Computed values

| Formula | Symmetry | System | Functional | Result |
|---|---|---|---|---|
| GdZn2Al2 | I4/mmm | - | DFT-PBEsol | average volume per atom 18.1 Å^3/atom |
| tetragonal ZnGeP2 (ZGP) | P-4m2 | under biaxial strain of +3% in the (001) plane, other dimensions fixed | DFT (r2SCAN) | avg. NN distance r_NN 2.385 angstrom; min. P–1NN distance 2.380 angstrom; longest P bond length in the first coordination shell 2.402 angstrom |
| BaRhAu2 | R-3m | on the lattice of BaRhCu2 | HSE03+SOC | calculated E_g 0.00 eV |
| Nb4C3 | I4/mmm | - | DFT (r2SCAN) | average DOS within approximately ±0.2 eV of the Fermi level 0.388 states/eV per atom |